According to transition-state theory on HSE06-D3(BJ) on r2SCAN+rVV10 geometries, one CO2 molecule on free-standing monolayer h-BN with a ten-atom hole (two fused rings) whose 8 rim atoms each carry one H (the relaxed defect's two sides differ, and one is called the upper) (remark: not checked against measurements; rough, by a factor of ten or more; no tunnelling) has a log10(rate/s⁻¹) for single-pore barrier crossing from the gas (p = 1 bar, T = 25 °C) of 2.1 and a log10(rate/s⁻¹) for single-pore barrier crossing from the gas (p = 1 bar, T = 400 °C) of 4.3.

At the transition-state theory on rev-vdW-DF2 on r2SCAN+rVV10 geometries level, the O-graphene system (single atom, defect-free sheet, no substrate) (remark: not checked against measurements; bonds of the sheet break open; the atom probably desorbs more easily than it passes; rough, by a factor of ten or more; no tunnelling) shows a decadic logarithm of the rate coefficient in s⁻¹ for surmounting the through-sheet barrier from the landing site at 25 °C of -74.0 and a decadic logarithm of the rate coefficient in s⁻¹ for surmounting the through-sheet barrier from the landing site at 400 °C of -25.6.

At the transition-state theory on rev-vdW-DF2 on r2SCAN+rVV10 geometries level, one Xe atom on free-standing monolayer h-BN with a six-atom hole (one ring) whose 6 rim atoms each carry one H (remark: not checked against measurements; rough, by a factor of ten or more; no tunnelling) shows a log10(rate/s⁻¹) for single-pore barrier crossing from the gas (p = 1 bar, T = 25 °C) of -39.2 and a log10(rate/s⁻¹) for single-pore barrier crossing from the gas (p = 1 bar, T = 400 °C) of -14.1.

According to transition-state theory on RPBE-D3(0) on r2SCAN+rVV10 geometries, one P atom on free-standing monolayer h-BN with a single N vacancy (the relaxed defect's two sides differ, and one is called the upper) (remark: not checked against measurements; only between two bound sites, not for getting free; leaving the opening costs more; rough, by a factor of ten or more; no tunnelling) has a log10 of the rate of crossing the barrier through the sheet in s⁻¹ (from where it lands from above, 25 °C) of -30.1 and a log10 of the rate of crossing the barrier through the sheet in s⁻¹ (from where it lands from above, 400 °C) of -6.2.